Computed values

| Compound | Space group | Case | Functional | Remark | Result |
|---|---|---|---|---|---|
| Sc₄Rh₇Ge₆ | Im3̄m, cubic | crystal structure from r2SCAN | PBEsol + Boltzmann transport with a constant mean free path | the same calculation in r2SCAN missed its lab check | ordinary weak-field Hall coefficient at 295 K (negative if electron-like) 5.09 ×10⁻¹⁰ m³/C |
| interstitial hydrogen atom in a metal–insulator–metal structure of orthorhombic Hf₀.₅Zr₀.₅O₂ and W(001) electrodes | - | 1.4 Å from the outermost atomic plane of the electrode at interface 1, 7.5×10¹³ cm⁻² | r2SCAN | one site in one model | number of Bader electrons that the electrode gains from the defect -0.41; length of the H atom's shortest bond, to W 1.79 Å; Bader charge of the H atom -0.61 e |
| gas-phase dissociation Ga(acac)3⁺ → Ga(acac)2⁺ + acac | - | acac: acetylacetonato | ωB97M-V//ωB97X-D3(BJ) | not checked against measurements | dissociation energy at 0 K 1.24 eV |
| P2 on the Si-terminated (111) surface of C54-phase TiSi₂ | - | - | optB88-vdW//rev-vdW-DF2 | the same calculation in rev-vdW-DF2 missed its lab check; some starts fell apart, so it may be short-lived | formation energy (against PH3(g) and H2(g)) -1.34 eV |
| am-Ga₂O₃ | - | Ga atom (bonded to 4 O; 3.23 Å from the defect) at an O vacancy holding two H (charge 0; as two H on metals; the missing O was bonded to 4 Ga; nearest metals Ga at 1.8 Å, Ga at 2.1 Å, Ga at 2.2 Å, Ga at 2.3 Å and Ga at 3.2 Å) | LAK on r2SCAN geometries | such values missed their lab check; a learned potential made the glass | quadrupole coupling C_Q of ⁷¹Ga 24.0 MHz |
| dissociative electron ionisation of an isolated TaCl₄(NC₄H₈) molecule giving neutral TaCl₃(NC₄H₈), Cl⁺ and 2 outgoing electrons | - | ligand: pyrrolidino | ωB97M-V//ωB97X-D3(BJ) | not checked against measurements | thermochemical threshold energy at 0 K 16.82 eV |
| dissociative electron attachment to gas-phase GeF₂(NH₂)₂ yielding GeF(NH₂)₂⁻ + F | - | - | r2SCAN-D4//ωB97X-D3(BJ) | not checked against measurements | thermochemical threshold energy at 0 K 3.43 eV |
| gas-phase oxidative addition Rh(C2H4)(acac) + HCl → RhH(C2H4)(acac)Cl | - | acac: acetylacetonate | ωB97X-D3(BJ) | a species has a lower, rearranged form | Hirshfeld charge on the Rh in the product 0.44 e |
| O vacancy in low-density a-InGaZnO₄ (density 5.53 g/cm³) | - | site-averaged | HSE06 | a learned potential made the glass; probably too shallow; leaves out levels buried in the valence band, so may be too shallow; some of its traps are shallow in r2SCAN, and may ionise in a larger cell | filled Kohn-Sham defect level relative to the conduction band minimum (charge 0) -1.37 eV |
| the reaction Rh(EtCp)(cod)* → Rh(cyclo[CH2CH2CHCHCH2CHCHCH])(EtCp)* + H* on Rh(211) | - | cod: 1,5-cyclooctadiene | r2SCAN+rVV10//rev-vdW-DF2 | the same calculation in rev-vdW-DF2 missed its lab check; the barrier may be far too high, as the path may not begin at the reactant's lowest pose; the slab's lower magnetic state isn't used | activation barrier from the adsorbed reactant 0.67 eV; energy of the transition state relative to the gas-phase reactant -3.22 eV |
| clean (100) surface of TiN | - | reaction [C4H9S]* + HfCl4 → Cl* + [C4H9S]HfCl3 at a full inhibitor layer of butanethiol (bound by BuSH → C4H9S* + ½ H2; 5.6 per nm²), less one molecule per cell,, surface cell area 1.78 nm², p = 10 Pa | transition-state theory on rev-vdW-DF2//r2SCAN+rVV10 | not checked against measurements; from a constrained structure, not a true saddle; in the adsorbed product the ligand only bridges to the surface; other bonds change too; the constraint may raise the top; the products lie above the transition state; the reference layer relaxed to a lower form; with estimated vibrations | log10 of the reverse rate constant in s⁻¹ (250 °C) 8.7 |
| 4H-silicon carbide | P6₃mc, hexagonal | Fe interstitial, 4H polytype, charge +1, spin 3/2, about C3v symmetry, nucleus: Si with 4 C at 1.86 to 1.94 Å and 1 Fe at 2.48 Å, 2.48 Å from the atom with the most spin, mean of 3 alike | DD-PBE0 on HSE06 geometries | - | net spin on the atom (in its Voronoi cell) 0.004 electrons |